Compound & Space group & System & Theory & Mean radial displacement of the defect's first coordination shell (positive outward) [angstrom] & Maximum host-atom displacement [angstrom] \\
\hline
cubic BP & - & neutral point defect V$_{P}$, 32-atom supercell & DFT-PBEsol & 0.120 & 0.120 \\
Hf$_{3}$ZrNb$_{4}$N$_{8}$ & P-6m2 & neutral point defect Zr$_{Hf}$, 32-atom supercell & DFT-r2SCAN & 0.021 & 0.021 \\
A15 Mo$_{3}$Ge & Pm-3n & neutral point defect V$_{Ge}$, 32-atom supercell & DFT (LDA) & -0.051 & 0.052 \\
SnSi3CGe3 & R3m & neutral Ge vacancy (site 1 of 3), 32-atom cell & DFT-PBE & -0.216 & 0.217 \\
HfZrC$_{2}$ & R-3m & neutral point defect V$_{Hf}$, biaxial ε$_{∥}$ = +1% in (0001) ({111} in cubic indices), 32 atoms/cell & DFT-PBE & 0.100 & 0.103 \\
In$_{2}$Ga$_{2}$N$_{3}$As & Pm & neutral point defect V$_{N}$ (site 3 of 3), 32-atom supercell & DFT-PBE & -0.041 & 0.548 \\
Mo2Se3Te & P-3m1 & neutral Te vacancy, 36-atom cell & PBE+D3(BJ) & -0.057 & 0.063 \\
Ga2Al2PAs3 & P1 & neutral Ga-on-As antisite (site 3 of 3), 32-atom cell & DFT-PBE & 0.031 & 0.083 \\
WPt$_{6}$Al$_{6}$ & Cm & neutral point defect V$_{Al}$ (site 4 of 4), 26-atom supercell & DFT-PBEsol & -0.040 & 0.176 \\
ZrTiS$_{4}$ & P-3m1 & neutral point defect V$_{Zr}$, biaxial ε$_{∥}$ = +1% on (0001), 24 atoms/cell & PBE+D3(BJ) & -0.039 & 0.045 \\
W$_{4}$SSe$_{7}$ & P3m1 & neutral point defect S$_{W}$ (site 2 of 4), 36-atom supercell & PBE+D3(BJ) & 0.067 & 0.145 \\
alpha-HFeO$_{2}$ & - & neutral point defect V$_{H}$, 32-atom supercell & DFT-PBE & 0.143 & 0.241 \\
VSnSe4 & P2/m & neutral Sn-on-V antisite, 24-atom cell & PBE+D3(BJ) & 0.189 & 0.257 \\
ilmenite TiFeO3 & R-3 & neutral Fe vacancy, 40-atom cell & DFT-PBEsol & 0.115 & 0.151 \\
TiVC2 & R-3m & neutral V vacancy, 28-atom cell & DFT-r2SCAN & 0.065 & 0.078 \\
WMoS2Se2 & P3m1 & neutral Se vacancy (site 3 of 4), 36-atom cell & r2SCAN+D3(BJ) & -0.034 & 0.052 \\
Ag3IBr2 & P-3m1 & neutral I vacancy, 24-atom cell & DFT-PBE & 0.132 & 0.449 \\
GaAlP$_{2}$ & Cm & neutral point defect Al$_{Ga}$ (site 2 of 2), 32-atom supercell & DFT-PBE & -0.006 & 0.009 \\
Si$_{3}$GeO$_{8}$ & Cmmm & neutral point defect Ge$_{Si}$ (site 1 of 2), 24-atom supercell & DFT-r2SCAN & 0.065 & 0.080 \\
η2-AlCu & - & neutral point defect V$_{Cu}$ (site 3 of 3), 30-atom supercell & DFT-PBEsol & -0.043 & 0.131 \\
GeSiO$_{4}$ & I-4 & neutral point defect V$_{Ge}$, 30-atom supercell & DFT-r2SCAN & -0.315 & 0.994 \\
MgIn$_{2}$Se$_{4}$ & R-3m & neutral point defect Mg$_{In}$, 28-atom supercell & rev-vdW-DF2 & -0.045 & 0.073 \\
ZrTi$_{3}$O$_{8}$ & C222 & neutral point defect V$_{Ti}$ (site 1 of 2), 36-atom supercell & DFT-PBE & 0.363 & 1.405 \\
CdZnO2 & Pmm2 & neutral Cd vacancy, under +1% of biaxial strain in the (100) plane (on the ordered crystal's own axes), 32-atom cell & DFT-PBE & 0.149 & 0.202 \\
AlSb & F-43m & neutral Al vacancy, 32-atom cell & DFT-PBE & -0.204 & 0.204 \\
La$_{4}$InSnGe$_{4}$ & P4/m & neutral point defect V$_{Ge}$, 30-atom supercell & DFT-PBE & -0.025 & 0.064 \\
HfZr$_{2}$TiO$_{8}$ & I-4 & neutral point defect V$_{O}$ (3-fold site), 24-atom supercell & DFT-PBEsol & -0.025 & 0.231 \\
Ge$_{2}$N$_{2}$O & Cm & neutral point defect V$_{Ge}$, 30-atom supercell & DFT-PBEsol & -0.006 & 0.301 \\
RuCo$_{3}$Si$_{4}$ & R3 & neutral point defect V$_{Co}$, 32-atom supercell & DFT-PBEsol & -0.032 & 0.115 \\
collapsed tetragonal CaFe$_{2}$As$_{2}$ & I4/mmm & neutral point defect V$_{Fe}$, 25-atom supercell & DFT-PBEsol & -0.159 & 0.170 \\
TiSn$_{2}$S$_{4}$Se$_{2}$ & P3m1 & neutral point defect V$_{Se}$ (next to 3 Ti), 36-atom supercell & r2SCAN+D3(BJ) & 0.261 & 0.288 \\
Zr3Sn3N8 & R-3m & neutral N vacancy (next to 3 Sn and 1 Zr), 28-atom cell & DFT-r2SCAN & -0.030 & 0.077 \\